## ZrGeO₄ [I4̄m2], pressure: 4 GPa
r²SCAN results
mean electron effective mass: 0.60 electron masses

## SnGeSiN₄ [Pm], uniaxially strained by +1% along [100], zero transverse strain
GGA-PBEsol results
mean electron effective mass: 0.28 electron masses

## Ca₂SbTaO₆ [I4/m]
GGA-PBEsol results
mean electron effective mass: 0.55 electron masses

## ordered AlSb₀.₅As₀.₅ [P4̄m2]
GGA-PBEsol results
mean electron effective mass: 0.13 electron masses

## NaLiNb2O6 [R3], +1.5% shear strain between [0001] and [1-100]
GGA-PBE results
mean electron effective mass: 1.20 electron masses

## In₂AlN₃ [Cmc2₁], -2.4% biaxial strain in (100), no Poisson relaxation
PW91 results
mean electron effective mass: 0.14 electron masses

## NaCsGeF₆ [F4̄3m]
GGA-PBEsol results
mean electron effective mass: 0.64 electron masses

## cubic perovskite YAlO3 [Pm-3m]
rSCAN results
mean electron effective mass: 0.48 electron masses

## Mg₂SnGeO₆ [R3]
GGA-PBE results
mean electron effective mass: 0.30 electron masses

## InGa₂PAs₂ [Imm2], (001) in-plane biaxial strain of -1%
GGA-PBE results
mean electron effective mass: 0.04 electron masses

## KInF4 [I-4m2]
DFT-LDA results
mean electron effective mass: 0.67 electron masses

## ordered MgTe₀.₂₅Se₀.₇₅ [P4̄3m]
GGA-PBEsol results
mean electron effective mass: 0.21 electron masses

## ordered Ga₀.₅Al₀.₅Sb [P3m1], +1.5% uniaxial deformation along [112̄0]
GGA-PBEsol results
remark: doubtful: the gap is so narrow that the bands may be inverted
mean electron effective mass: 0.04 electron masses

## MgZn₂O₃ [Cm], +1.6% uniaxial deformation along [100]
GGA-PBE results
remark: doubtful: the differences between the cells may be largely numerical noise or rounding
mean electron effective mass: 0.23 electron masses

## CdSnO₃ [R32], +1.5% uniaxial deformation along [11̄00]
GGA-PBEsol results
mean electron effective mass: 0.15 electron masses

## InAl5N6 [Cm], -1% uniaxial strain along [100]
GGA-PBEsol results
mean electron effective mass: 0.29 electron masses

## LuNbO₄ [P4̄m2], at the lattice parameters of ScNbO₄
GGA-PBE results
remark: doubtful
mean electron effective mass: 0.63 electron masses

## ordered Mg₀.₄Zn₀.₆O [Cm], (001) in-plane biaxial strain of -1.2%
r²SCAN results
mean electron effective mass: 0.28 electron masses

## LiPb₂LaTi₄O₁₂ [I4/mmm]
DFT-LDA results
remark: doubtful
mean electron effective mass: 0.61 electron masses

## HfSnSi₂O₈ [I4̄m2]
WC results
mean electron effective mass: 0.41 electron masses

## Cd5S4Se [Cm], +1% biaxial strain in the (010) plane
GGA-PBEsol results
mean electron effective mass: 0.09 electron masses

## ordered W₀.₅Mo₀.₅Se₂, ultrathin sheet
GLLB-SC results
remark: doubtful
mean electron effective mass: 0.46 electron masses

## InGaAlP₃ [Imm2], (001) in-plane biaxial strain of +1%
GGA-PBE results
mean electron effective mass: 0.12 electron masses

## Zn₃SSe₂ [P3m1], uniaxially strained by +1% along [11̄00], zero transverse strain
GLLB-SC results
mean electron effective mass: 0.15 electron masses

## VCoSi [F-43m]
GGA-PBE results
mean electron effective mass: 0.35 electron masses

## Hf₃SnO₈ [P4̄m2], pressure: 2 GPa
GGA-PBEsol results
mean electron effective mass: 0.44 electron masses

## CsRbTeI₆ [F4̄3m], uniaxially strained by +4.5% along [001], zero transverse strain
GGA-PBEsol results
mean electron effective mass: 0.26 electron masses

## Li₄Ti₂SiGeO₁₀ [P4̄m2], (001) in-plane biaxial strain of +3.6%
GGA-PBEsol results
mean electron effective mass: 1.65 electron masses

## MgO
AM05 results
mean electron effective mass: 0.34 electron masses

## ScIn₂Al₃N₆ [P3m1]
GGA-PBEsol results
mean electron effective mass: 0.22 electron masses

## ordered MoS₀.₅Se₁.₅ [P3m1]
r2SCAN+D3(BJ) results
mean electron effective mass: 0.70 electron masses

## Ag2TaNbO6 [R3], +4.5% biaxial strain in the (0001) plane
GGA-PBE results
mean electron effective mass: 0.66 electron masses